{"compound": "Ru₂GeP", "space_group": "P2₁/m", "system": "spin-orbit: if heavy", "method": "anisotropic Eliashberg theory in r2SCAN", "superconducting transition temperature from anisotropic Eliashberg theory in r2SCAN, including any correction for spin-orbit coupling [K]": 0.0}
{"compound": "Nb₂ZrC₃", "space_group": "Immm", "method": "anisotropic Eliashberg theory in r2SCAN", "superconducting transition temperature from anisotropic Eliashberg theory in r2SCAN, including any correction for spin-orbit coupling [K]": 9.6}
{"compound": "B27 CuY", "method": "anisotropic Eliashberg theory in r2SCAN", "superconducting transition temperature from anisotropic Eliashberg theory in r2SCAN, including any correction for spin-orbit coupling [K]": 0.3}
{"compound": "Al₈Ag", "space_group": "I4/mmm", "method": "anisotropic Eliashberg theory in r2SCAN", "superconducting transition temperature from anisotropic Eliashberg theory in r2SCAN, including any correction for spin-orbit coupling [K]": 0.4}
{"compound": "Ga₃Cu₅Sc₂", "space_group": "Cmc2₁", "method": "anisotropic Eliashberg theory in r2SCAN", "superconducting transition temperature from anisotropic Eliashberg theory in r2SCAN, including any correction for spin-orbit coupling [K]": 0.0}
{"compound": "Ru₂HoSiC", "space_group": "Cmcm", "method": "anisotropic Eliashberg theory in r2SCAN", "superconducting transition temperature from anisotropic Eliashberg theory in r2SCAN, including any correction for spin-orbit coupling [K]": 0.6}
{"compound": "TiNbB", "space_group": "Cmcm", "system": "spin-orbit: if heavy", "method": "anisotropic Eliashberg theory in r2SCAN", "superconducting transition temperature from anisotropic Eliashberg theory in r2SCAN, including any correction for spin-orbit coupling [K]": 9.8}
{"compound": "Y4ZrN5", "space_group": "I4/mmm", "method": "anisotropic Eliashberg theory in r2SCAN", "superconducting transition temperature from anisotropic Eliashberg theory in r2SCAN, including any correction for spin-orbit coupling [K]": 7.7}